At the RPBE at r2SCAN's lattice level, a substitutional In dopant neighboring a H interstitial defect in diamond cubic silicon (q = 0, point group C1, approximately Cs) shows a bond length H-Si (at the defect, 64-site cell, one k-point) of 1.502 Å.

At the RPBE at r2SCAN's lattice level, Si at the Hf position neighboring a H interstitial defect in HfZrO4 (HZO) (space group Pc, No. 7) (C1-symmetric defect in the -1 charge state, polar orthorhombic host with alternating hafnium and zirconium (001) planes) shows a bond length H-Si (at the defect) of 1.406 Å.

At the RPBE at r2SCAN's lattice level, Cl on C's site next to interstitial H in 4H-SiC (space group P63mc) (4H polytype, charge +2, Cs symmetry) (remark: the structure may be metastable in r2SCAN) shows a bond length H-Si (at the defect) of 1.487 Å.

According to RPBE at r2SCAN's lattice, a H interstitial defect in sinoite (disilicon dinitride oxide) (defect charge -1, C1 point symmetry) has a bond length H-Si (at the defect) of 1.523 Å.